Simulation summary

binary-encounter-Bethe (BEB) theory on Hartree-Fock orbitals with an ωB97M-V threshold run on gaseous VCl3I, name: trichloroiodovanadium (remark: not checked against measurements; its ionization threshold is unsure; Hartree-Fock's electronic state may differ from DFT's) finished: k_ion (Maxwellian electrons, k_BT = 2 eV) = 4.3e-16 m³/s, k_ion (Maxwellian electrons, k_BT = 3 eV) = 3.6e-15 m³/s, k_ion (Maxwellian electrons, k_BT = 5 eV) = 2.3e-14 m³/s, k_ion (Maxwellian electrons, k_BT = 10 eV) = 1.2e-13 m³/s
binary-encounter-Bethe (BEB) theory on Hartree-Fock orbitals with an ωB97M-V threshold run on gaseous YCl2I, name: dichloroiodoyttrium (remark: not checked against measurements; Hartree-Fock's electronic state may differ from DFT's) finished: k_ion (Maxwellian electrons, k_BT = 2 eV) = 4.9e-16 m³/s, k_ion (Maxwellian electrons, k_BT = 3 eV) = 4.1e-15 m³/s, k_ion (Maxwellian electrons, k_BT = 5 eV) = 2.6e-14 m³/s, k_ion (Maxwellian electrons, k_BT = 10 eV) = 1.2e-13 m³/s
binary-encounter-Bethe (BEB) theory on Hartree-Fock orbitals with an ωB97M-V threshold run on gaseous AlFBr, name: bromofluoroaluminium (remark: not checked against measurements) finished: k_ion (Maxwellian electrons, k_BT = 2 eV) = 2.9e-16 m³/s, k_ion (Maxwellian electrons, k_BT = 3 eV) = 2.1e-15 m³/s, k_ion (Maxwellian electrons, k_BT = 5 eV) = 1.2e-14 m³/s, k_ion (Maxwellian electrons, k_BT = 10 eV) = 5.9e-14 m³/s
binary-encounter-Bethe (BEB) theory on Hartree-Fock orbitals with an ωB97M-V threshold run on gaseous As(SiH3)3, name: tris(silyl)arsine (remark: not checked against measurements) finished: k_ion (Maxwellian electrons, k_BT = 2 eV) = 5.8e-16 m³/s, k_ion (Maxwellian electrons, k_BT = 3 eV) = 4.6e-15 m³/s, k_ion (Maxwellian electrons, k_BT = 5 eV) = 2.8e-14 m³/s, k_ion (Maxwellian electrons, k_BT = 10 eV) = 1.4e-13 m³/s